- MgSr2P2 (Ibam, no. 72): the study of doping limits (r²SCAN, against HSE06's band edges) p-type doping limit above the VBM 0.22 eV, E_CBM − E_pin for n-type doping -0.01 eV
- geikielite (TiMgO3): the study of doping limits (r²SCAN, against HSE06's band edges) p-type doping limit above the VBM 2.11 eV, E_CBM − E_pin for n-type doping 0.26 eV